Formula	Symmetry	Method	Remark	ΔH_mix relative to Ca₃V₂O₈ (C2/m) and Ca₃Nb₂O₈ (C2/m) [meV atom⁻¹]
Ca₃NbVO₈	Cm, No. 8	DFT (r2SCAN)	doubtful: the cell and its end members may not have kept one structure	12.62